crystal; symmetry; case; theory; result
V1 W7; P4/mmm, tetragonal; -; PET-OMat-S (machine-learned potential); lowest optical phonon at the zone centre (negative if imaginary) 129.2 cm⁻¹
Cu1 Lu1 O2; R-3m, rhombohedral; -; r2SCAN; volume 14.5 Å³/atom
Ge1 Ni4 Si3 Zr3; Imm2, orthorhombic; (001) plane strained biaxially by -3%; optB86b-vdW; density of states within about 0.4 eV of the Fermi level 0.402 states/eV per atom
C1 Hf1 Ti1; P4/nmm, tetragonal; -; LAK; density of states within about 0.2 eV of the Fermi level 0.516 states/eV per atom
Hg1 Mg5 S4 Se2; P3m1, trigonal; (11-20) plane strained biaxially by -4.5%, remaining dimensions unchanged; B1WC; "onset of strong absorption (10 per μm) 4.346 eV; reflectance at 589 nm 14.96 %; refractive index at 589 nm 2.261; extinction coefficient at 589 nm 0.000; refractive index at 193 nm 2.933; extinction coefficient at 193 nm 0.740"
CoRh2Al2; I4/mmm; -; PBEsol+DMFT; calculated band gap 0.00 eV
InCuSn8; C222; -; PBEsol; formation energy 0.02 eV/atom
chromium dinitride; P-6m2, hexagonal; -; vdW-DF3-opt1; "elastic constant C33 1199 GPa; elastic constant C44 255.5 GPa; Poisson's ratio (Hill average) 0.207; longitudinal speed of sound in a polycrystal 10.90 km/s; transverse speed of sound in a polycrystal 6.621 km/s; elastic Debye temperature 1100 K"
C6 Si4 V1 W1; P3m1, trigonal; -; r2SCAN; formation energy -0.04 eV/atom
F6 Mn1 Tl2; P-3m1, trigonal; -; HSE06; net magnetic moment 0.33 μB/atom
Rh4CuAl5; P4/mmm; -2.4% biaxial strain in the (001) plane; r2SCAN; volume 12.8 Å³/atom
V2RhCo; P4/mmm; -; PET-OMat-S (machine-learned potential); formation energy -0.23 eV/atom